Calculated properties

[HSE06] CdIn4As4Se [R3m], (01-120) surface, ending in CdIn4As4Se over CdIn4As4Se, from the bulk band edges: VBM depth below vacuum = 5.18 eV
[HSE06] triclinic Sr4Hf3SnO12 (010) surface [P-1], outermost layer 2 O, subsurface SrO, from the bulk band edges: VBM depth below vacuum = 7.32 eV
[HSE06] tetragonal BaSr2AlO4F (101) surface [I4/mcm], outermost layer a half-occupied layer of O2F, subsurface Sr, O, BaAl, O, Sr, O2F and Sr, from the bulk band edges: VBM depth below vacuum = 5.96 eV
[HSE06] C6H6CdN10O2S [P-1], (101) surface, ending in 2 O (out of C2H2O2N) over S (out of NS), N (out of NS), N, HN2, C2H2N (out of C2H2O2N) and CHN, from the bulk band edges: VBM depth below vacuum = 7.26 eV
[HSE06] defect chalcopyrite cadmium gallium selenide (112) surface [I-4], outermost layer Se, subsurface 0.5 Se (out of 2 Se) and Se, from the bulk band edges: VBM depth below vacuum = 7.02 eV
[r2SCAN] monoclinic In3GaN4 (11-1) surface [Cm], outermost layer InGaN2, subsurface In2N2, from the bulk band edges: VBM depth below vacuum = 5.74 eV
[HSE06] tetragonal LiNbWO6 (100) surface [P-421m], outermost layer 3 O, subsurface LiNbW, from the bulk band edges: VBM depth below vacuum = 8.51 eV
[HSE06] K3La(AsO4)2 [P21], (100) surface, ending in K over O, from the bulk band edges: VBM depth below vacuum = 6.19 eV
[r2SCAN] tetragonal HZO (HfZrO4) [I41md], (211) facet, outermost layer O, subsurface Zr, O, O and Zr, from the bulk band edges: VBM depth below vacuum = 6.82 eV
[HSE06] trigonal Cd2TeSe (10-12) surface [P3m1], outermost layer a half-occupied layer of Cd, subsurface Te, from the bulk band edges: VBM depth below vacuum = 5.78 eV
[HSE06] rhombohedral Cu4SnP10 (01-12) surface [R3m], outermost layer a half-occupied layer of CuP2, subsurface Cu2P2, from the bulk band edges: VBM depth below vacuum = 5.82 eV
[r2SCAN] chalcopyrite silver indium sulfide (101) surface, outermost layer S, subsurface In, from the bulk band edges: VBM depth below vacuum = 5.97 eV
[r²SCAN+rVV10] xilingolite (Pb3Bi2S6), (010) facet, outermost layer Pb3Bi2S6, subsurface Pb3Bi2S6, from the bulk band edges: VBM depth below vacuum = 4.95 eV
[HSE06] monoclinic C3H6N7NaO2 (11-2) surface [C2/c], outermost layer a half-occupied layer of Na2H6, subsurface CH2NO2, from the bulk band edges: VBM depth below vacuum = 7.02 eV
[HSE06] alpha-copper niobate (011) surface, outermost layer O, subsurface O and O, from the bulk band edges: VBM depth below vacuum = 7.71 eV
[HSE06] monoclinic Ge3SeS2 (10-2) surface [P21/m], outermost layer Ge, subsurface GeS, from the bulk band edges: VBM depth below vacuum = 4.63 eV
[HSE06] CrMoO4F [P4/nmm], (101) surface, ending in half a plane of Cr2O4 over Mo, from the bulk band edges: VBM depth below vacuum = 7.30 eV
[r2SCAN] orthorhombic CaPdPt2O6 (021) surface [Cmmm], outermost layer 2 O, subsurface O, from the bulk band edges: VBM depth below vacuum = 5.22 eV
[r2SCAN] BaSrTi2O6 [P4/mmm], (001) surface, ending in BaO over TiO2, from the bulk band edges: VBM depth below vacuum = 2.98 eV
[r²SCAN+U] BaMnO(BO3) [Pnma], (100) surface, ending in half a plane of O over B, from the bulk band edges: VBM depth below vacuum = 5.55 eV
[HSE06] BaZnPF [P4/nmm], (101) surface, ending in Ba over ZnF, from the bulk band edges: VBM depth below vacuum = 2.66 eV
[r2SCAN] monoclinic Nb2O2F3 (110) surface [C2/c], outermost layer F, subsurface F, Nb and O, from the bulk band edges: VBM depth below vacuum = 4.73 eV
[r2SCAN] tetragonal BaCuTeF (101) surface [P4/nmm], outermost layer Te, subsurface CuF, from the bulk band edges: VBM depth below vacuum = 3.99 eV
[HSE06] tetragonal EuCuTeF (100) surface [P4/nmm], outermost layer EuCuTeF, subsurface EuCuTeF, from the bulk band edges: VBM depth below vacuum = 3.91 eV
[r²SCAN+rVV10] triclinic Ca(H2PO4)2·H2O (-123) surface [P-1], outermost layer H, subsurface H (out of CaH4O5), O (out of HPO2), H2O (out of CaH4O5), O (out of PO2), PO (out of PO2), H, CaH2O4 (out of CaH4O5), HPO (out of HPO2), HPO2, CaH3O5 (out of CaH4O5) and PO2, from the bulk band edges: VBM depth below vacuum = 7.17 eV
[HSE06] monoclinic Mg2Ge3O8 (100) surface [C2/m], outermost layer Mg, subsurface 4 O, from the bulk band edges: VBM depth below vacuum = 6.57 eV
[r²SCAN+rVV10] cubic cesium germanium tribromide (221) surface, outermost layer CsBr, subsurface GeBr2, from the bulk band edges: VBM depth below vacuum = 3.87 eV
[HSE06] MgHgO2 [R-3m], (11-26) surface, ending in O over MgHg, from the bulk band edges: VBM depth below vacuum = 7.80 eV
[r2SCAN] tetragonal Be2SnSiP4 (110) surface [I-4], outermost layer P, subsurface BeSi, from the bulk band edges: VBM depth below vacuum = 5.68 eV
[r2SCAN] tetragonal barium zirconate (BaZrO3) [I4/mcm], (100) facet, outermost layer O, subsurface BaZrO, from the bulk band edges: VBM depth below vacuum = 6.28 eV
[HSE06] hexagonal BaIn2P2 (10-10) surface [P63/mmc], outermost layer In (out of InP), subsurface P (out of InP) and Ba, from the bulk band edges: VBM depth below vacuum = 2.67 eV
[r2SCAN] Dion–Jacobson RbNdTa2O7 (102) surface [P4/mmm], outermost layer a half-occupied layer of O, subsurface O and O, from the bulk band edges (remark: 4f levels left out): VBM depth below vacuum = 6.52 eV